compound, system, theory, remark, result
W in place of Ga with additional H near the interface of amorphous SiO₂ atop amorphous InGaZnO₄ in model 2, 2.5 Å into the amorphous InGaZnO4 from interface 1, DFT (r2SCAN), one site in one model; includes a wider rearrangement of the stack; the passivant doesn't stay bonded at the defect; an unsure charge correction; its depth differs with its charge; not checked against measurements, "binding energy with respect to atomic H (positive = exothermic binding), q = +3 → +3 2.72 eV; binding energy with respect to atomic H (positive = exothermic binding), q = +2 → +2 3.43 eV; E_bind of H (isolated-atom reference, positive = stable against loss of the atom), E_F at the amorphous InGaZnO₄ VBM 5.01 eV; detachment energy of hydrogen as a free atom when the Fermi level lies at midgap of amorphous InGaZnO₄ 4.26 eV; binding energy with respect to atomic H (positive = exothermic binding) at E_F = E_C of amorphous InGaZnO₄ 3.50 eV"
N dangling bond (backed by three Ga) with added H near the interface of SiO2 on GaN(1-100), 1.0 Å into the GaN from interface 1, DFT (r2SCAN), one site in one model; a lower structure may be missing; not checked against measurements, "binding energy with respect to atomic H (positive = exothermic binding), q = 0 → 0 4.92 eV; binding energy with respect to free atomic hydrogen (positive if favorable) for a Fermi level at the GaN valence band edge 4.92 eV; E_b vs. free H atom (E_F = E_v + E_g/2 in GaN, > 0 if bound) 4.62 eV; energy gain on capture of a neutral H atom from vacuum (Fermi level at the GaN conduction-band minimum, positive if exothermic) 3.44 eV"
an N dangling bond (backed by two Si) with added H near the interface of Si2N2O on Si(001), 0.4 Å into the amorphous Si2N2O from interface 1, DFT (r2SCAN), one site in one model; the defect moves or rebonds away from this site; a lower structure may be missing; not checked against measurements, "binding energy with respect to atomic H (positive = exothermic binding), q = 0 → 0 2.97 eV; H detachment energy to a free atom (electron chemical potential at Si midgap, positive if bound) 2.97 eV; binding energy relative to an isolated H atom with the Fermi level at the Si conduction band minimum (positive = bound) 2.97 eV"
Si dangling bond (backed by two Ge and one O) with added H near the interface of HfO2/SiO2 on Si0.75Ge0.25(001) strained to Si, "0.4 Å into the Si0.75Ge0.25 from interface 4, the lower (001) face of Si0.75Ge0.25 against SiO2", DFT (r2SCAN), one site in one model; a lower structure may be missing; the same calculation in HSE06 missed its lab check, "binding energy with respect to atomic H (positive = exothermic binding), q = 0 → 0 3.66 eV; binding energy with respect to free atomic hydrogen (positive if favorable) for a Fermi level at the Si₀.₇₅Ge₀.₂₅ valence band edge 3.66 eV; E_b vs. free H atom (E_F = E_v + E_g/2 in Si₀.₇₅Ge₀.₂₅, > 0 if bound) 3.66 eV; energy gain on capture of a neutral H atom from vacuum (Fermi level at the Si₀.₇₅Ge₀.₂₅ conduction-band minimum, positive if exothermic) 3.57 eV"
"near-interfacial V_O defect with one H atom added, a-Al₂O₃ on a-InGa₃Zn₂O₈", 1.1 Å into the amorphous InGa3Zn2O8 from interface 1, DFT (r2SCAN), one site in one model; a lower structure may be missing; the passivant doesn't stay bonded at the defect; includes a wider rearrangement of the stack; an unsure charge correction; not checked against measurements, "E_bind of H (isolated-atom reference, positive = stable against loss of the atom), E_F at the amorphous InGa₃Zn₂O₈ VBM 4.89 eV; detachment energy of hydrogen as a free atom when the Fermi level lies at midgap of amorphous InGa₃Zn₂O₈ 4.03 eV; binding energy with respect to atomic H (positive = exothermic binding) at E_F = E_C of amorphous InGa₃Zn₂O₈ 3.18 eV"
carbon substituting for silicon with added hydrogen close to the interface of SiO₂ with the (0001) and (000-1) faces of 4H-SiC, "3.2 Å into the 4H-SiC from interface 1, the Si face, (0001), of 4H-SiC against SiO2", hybrid DFT (HSE06), one site in one model; the passivant doesn't stay bonded at the defect; not checked against measurements, "binding energy with respect to atomic H (positive = exothermic binding), q = +1 → +1 3.94 eV; binding energy with respect to atomic H (positive = exothermic binding), q = 0 → 0 2.09 eV; E_bind relative to an isolated H atom (Fermi energy at the 4H-SiC VBM, positive for exothermic binding) 3.60 eV; H binding energy relative to the gas-phase atom (positive when bound, E_F midway between the VBM and CBM of 4H-SiC) 2.09 eV"
Si dangling bond (backed by three O) with added H near the interface of SiO2 on Si(001), 3.1 Å into the amorphous SiO2 from interface 1, hybrid DFT (HSE06), one site in one model; a lower structure may be missing; this method missed its lab check, "binding energy with respect to atomic H (positive = exothermic binding), q = 0 → 0 4.29 eV; E_b vs. free H atom (E_F = E_V of Si, positive if bound) 4.03 eV; H detachment energy to a free atom (electron chemical potential at Si midgap, positive if bound) 4.29 eV; binding energy relative to an isolated H atom with the Fermi level at the Si conduction band minimum (positive = bound) 4.29 eV"
"near-interfacial V_O defect with one H atom added, a-Al₂O₃ on a-InGaZnO₄", 6.6 Å into the amorphous InGaZnO4 from interface 2, HISS, one site in one model; includes a wider rearrangement of the stack; the passivant doesn't stay bonded at the defect; not checked against measurements, "binding energy with respect to atomic H (positive = exothermic binding), q = +1 → +1 3.16 eV; binding energy with respect to atomic H (positive = exothermic binding) at E_F = E_C of amorphous InGaZnO₄ 2.45 eV"